Computed values

amorphous SiO2 with 4.1 OH per nm², reaction O-H* + Mo(NMe2)4 → O-Mo(NMe2)3* + HNMe2 (Mo(NMe2)4 = tetrakis(dimethylamido)molybdenum) at a full inhibitor layer of bis(dimethylamino)dimethylsilane (bound by SiMe2(NMe2)2 + H* → SiC4H12N* + C2H7N; 2.1 per nm²), 1.45 nm² cell
functional: HSE06-D3(BJ)//r2SCAN+rVV10
remark: not checked against measurements; one patch of a glass that a learned potential made; the slab has a lower form
reaction energy (from the separated reactants to the adsorbed products): -0.05 eV
reaction energy (from the separated reactants to the separated products): 0.26 eV

Cu (100), bare, reaction HfCp(NMe2)3 → Hf(C5H5)(NMe2)2* + NMe2* (HfCp(NMe2)3 = (cyclopentadienyl)tris(dimethylamido)hafnium), surface cell area 1.01 nm², p = 10 Pa
functional: transition-state theory on rev-vdW-DF2//r2SCAN+rVV10
remark: this method missed its lab check on sticking probabilities; crowded by its periodic images; the adsorbed molecule has a nearly broken bond; the product can fall back, so it assumes a further step that takes 1 s
log10 of the net rate per site in s⁻¹, ignoring competing reactions (150 °C): -1.3
log10 of the net rate per site in s⁻¹, ignoring competing reactions (250 °C): -4.3
log10 of the net rate per site in s⁻¹, ignoring competing reactions (350 °C): -6.3
log10 of the net rate per site in s⁻¹, ignoring competing reactions (450 °C): -7.8

TiN(111), with a full layer of O in the places of the next N, and H on one O in three, carrying the product of O-H* + Ru(dmbd)(CO)3 → O-Ru(CO)3(dmbd·H)*, reaction Ru(CO)3(dmbd·H)* + H2 → RuH(CO)3(dmbd·H)* + H* (with that H on an atom that held the fragment), in-plane cell area 0.93 nm²
functional: optB88-vdW//r2SCAN+rVV10
remark: not checked against measurements; includes a rearrangement of the surface
activation barrier (from the adsorbed state): 0.29 eV

amorphous MoO3 with 4.1 × 10¹⁴ OH/cm² (model of Mo native oxide), reaction Ru(tmm)(CO)3 → Ru(tmm)(CO)2* + CO (Ru(tmm)(CO)3 = tricarbonyl(trimethylenemethane)ruthenium) at a full inhibitor layer of aniline (bound by aniline + OH* → C6H6N* + H2O; 2.7 per nm²), surface cell area 1.46 nm², p = 10 Pa
functional: transition-state theory on r2SCAN+rVV10
remark: not checked against measurements; a structure isn't fully relaxed; one patch of a glass that a learned potential made; with estimated vibrations
Arrhenius activation energy of desorption of the gaseous product (250 °C): 0.16 eV
log10 of the prefactor of desorption of the gaseous product in s⁻¹ (250 °C): 14.2
log10 of the rate constant of desorption of the gaseous product in s⁻¹ (250 °C): 12.6